{"formula": "Ag₂GeO₂F₂", "sg": "C2/m", "xc": "r2SCAN", "⟨q_Bader⟩(Ag) [e]": 0.71, "⟨q_Bader⟩(Ge) [e]": 2.57, "⟨q_Bader⟩(O) [e]": -1.24, "⟨q_Bader⟩(F) [e]": -0.75}
{"formula": "SnDy₃C", "sg": "Pm3̄m", "xc": "r2SCAN", "⟨q_Bader⟩(Dy) [e]": 1.45, "⟨q_Bader⟩(Sn) [e]": -2.12, "⟨q_Bader⟩(C) [e]": -2.22}
{"formula": "Be₅Fe", "sg": "F4̄3m", "xc": "r2SCAN", "⟨q_Bader⟩(Fe) [e]": -1.38, "⟨q_Bader⟩(Be) [e]": 1.28}
{"formula": "SnMnMgS₄", "sg": "Imma", "xc": "r2SCAN", "⟨q_Bader⟩(Mg) [e]": 1.68, "⟨q_Bader⟩(Mn) [e]": 1.31, "⟨q_Bader⟩(Sn) [e]": 1.72, "⟨q_Bader⟩(S) [e]": -1.18}